Simulation summary

Compound, System, Method, Remark, Result
interstitial O in non-crystalline In-Ga oxide of metal ratio In:Ga = 1:2, "site geometry at q = 0: peroxide, O(1)–Ga 1.97, 1.99 Å, O(2)–Ga 2.13 Å, O(2)–In 2.23 Å", HSE, "a learned potential made the glass; not checked against measurements, and a related check on crystals missed; the RPA puts such levels lower in energy; one site in one model", (0/2-) charge transition level below the CBM 1.00 eV
low-density non-crystalline InGaZnO₄ (mass density 5.24 g/cm³), metal with a share of the trapped electrons at an O vacancy (charge 0), r²SCAN ΔSCF, not checked against measurements; a learned potential made the glass; some sites aren't minima in HSE06; some sites include a lasting rearrangement of the glass, "Zn 2p BE shift vs. the defect-free film's Zn mean (highest of 15 sites occupied by Zn) 0.69 eV; 1σ scatter in ΔE_B(Zn 2p) over 15 sites where the atom is Zn 0.35 eV; average Zn 2p chemical shift for zinc bonded to 2 O (6 sites, relative to the mean zinc binding energy in the defect-free film) 0.37 eV; average Zn 2p chemical shift for zinc bonded to 3 O (8 sites, relative to the mean zinc binding energy in the defect-free film) -0.07 eV"
aqueous [Ta(O2)(OH)4(H2O)]⁻, "distorted pentagonal bipyramidal, singlet, ligand bound by 2 O; ligand, in any protonation state: peroxide", B3LYP-D4/C-PCM with no outer waters, -, highest harmonic vibrational frequency 3830 cm⁻¹
the transition state of the gas-phase addition MoOF4 + CH3OH → Mo(CH3O)(OH)F4, singlet path, ωB97X-V, -, length of the breaking H–O bond 1.28 angstrom; MBO of the breaking H–O bond 0.35; distance between the Mo and O atoms of the bond being made 2.03 angstrom; MBO(Mo···O) for the bond being formed 0.72; distance between the H and O atoms of the bond being made 1.17 angstrom; MBO(H···O) for the bond being formed 0.53